Computed values

With r²SCAN, we obtain for a near-interface Si dangling-bond defect in HfO₂/Si(001) (three Si neighbors) after substitution of N for the undercoordinated atom (distance from interface 2 0.7 Å, within Si, underside (001) face adjoining HfO₂) (remark: one site in one model; a metastable level in HSE06; its depth differs with its charge; the same calculation in HSE06 missed its lab check) a (-1/-2) charge transition level above the Si VBM of 0.60 eV.
With HSE06, we obtain for a Si vacancy near the interface of SiO2 on Si(001) under 1.5% biaxial tension (d = 7.6 Å into Si from interface 1, 4 bonded Si neighbours) (remark: one site in one model; one charge is only metastable; the defect moves or rebonds away from this site; this method missed its lab check) a (-1/-2) charge transition level above the Si VBM of 0.94 eV, an E_CBM(Si) − ε(-1/-2) of -0.07 eV, a -1/-2 trap level above the valence band edge of amorphous SiO₂ of 4.44 eV and a (-1/-2) charge transition level below the CBM of amorphous SiO₂ of 3.03 eV.
Calculations on a missing silicon atom near the interface of pseudomorphic Si₀.₇₅Ge₀.₂₅ on Si(001) (d = 2.0 Å into Si from interface 1, 4 bonded Si neighbours) with HSE06 (remark: one site in one model; a nearby site is lower; a lower state of another sort isn't counted; this method missed its lab check) yield a (-1/-2) charge transition level above the Si VBM of 0.87 eV and an E_CBM(Si) − ε(-1/-2) of 0.25 eV.
Calculations on V_O near an interface of HfO₂/SiO₂/Si(001) (0.5 Å into the amorphous SiO2 from interface 2, the first interface of SiO2 with HfO2, at a site bonded to 2 Hf + 1 Si) with HSE06 (remark: one site in one model; a metastable level; a nearby site is lower; a lower state of another sort isn't counted; this method missed its lab check) yield a (+1/0) charge transition level above the Si VBM of 0.19 eV, an E_CBM(Si) − ε(+1/0) of 0.93 eV, a +1/0 trap level above the valence band edge of amorphous SiO₂ of 3.73 eV, a (+1/0) charge transition level below the CBM of amorphous SiO₂ of 3.74 eV, a +1/0 trap level above the valence band edge of amorphous HfO₂ of 3.39 eV and a (+1/0) charge transition level below the CBM of amorphous HfO₂ of 2.16 eV.
Calculations on a regular Si-Si bond with added H near the interface of Si4O5N2 on Si(001) (in the silicon, 1.0 Å away from interface 1) with TASK (remark: one site in one model; one charge is only metastable; the defect moves or rebonds away from this site; the same calculation in HSE06 missed its lab check) yield a (0/-1) charge transition level above the Si VBM of 1.03 eV.
With HISS, we obtain for an N dangling bond (backed by two Si) with added H near the interface of Si2N2O on Si(001) (0.4 Å into the amorphous Si2N2O from interface 1) (remark: one site in one model; one charge is only metastable; a lower structure may be missing; the same calculation in HSE06 missed its lab check) a (+1/0) charge transition level above the Si VBM of -0.45 eV.
With TASK, we obtain for an N(Si)2 dangling-bond defect near the Si(001)/Si₃N₄ interface (3.1 Å into the a-Si₃N₄ from interface 1) (remark: one site in one model; one charge is only metastable; the glass itself may hold the carrier; the same calculation in HSE06 missed its lab check) a (0/-1) charge transition level above the Si VBM of -0.51 eV.
Calculations on an O vacancy near the interface of Hf0.5Zr0.5O2/SiO2 on Si(001) (1.8 Å into the amorphous Hf0.5Zr0.5O2 from interface 3, the second interface of SiO2 with Hf0.5Zr0.5O2, at a site bonded to 1 Hf + 1 Si) with TASK (remark: one site in one model; a metastable level in HSE06; not converged with the cell's size; a lower structure may be missing; the same calculation in HSE06 missed its lab check) yield a (+2/+1) charge transition level above the Si VBM of 0.47 eV.
With HISS, we obtain for a Si dangling bond (backed by two Si and one O) near the interface of ZrO2/SiO2 on Si(001) (0.5 Å into the Si from interface 4, the lower (001) face of Si against SiO2) (remark: one site in one model; the same calculation in HSE06 failed its lab check) a (+1/0) charge transition level above the Si VBM of 0.37 eV.
With r²SCAN, we obtain for a near-interface N–H complex (N on the Si site) in Al₂O₃/Si(001) (3.5 Å into the silicon from its upper (001) interface with Al₂O₃ (interface 1)) (remark: one site in one model; one charge is only metastable; the passivant doesn't stay bonded at the defect; the same calculation in HSE06 missed its lab check) a (+1/0) charge transition level above the Si VBM of -0.58 eV, a (0/-1) charge transition level above the Si VBM of 1.22 eV and a (0/-2) charge transition level above the Si VBM of 1.05 eV.
Calculations on Si dangling bond back-bonded to two Si and one O near the interface of the Al₂O₃/SiO₂/Si(001) stack (0.6 Å into the silicon from its upper (001) interface with SiO₂ (interface 1)) with TASK (remark: one site in one model; the same calculation in HSE06 failed its lab check) yield a (0/-1) charge transition level above the Si VBM of 0.96 eV.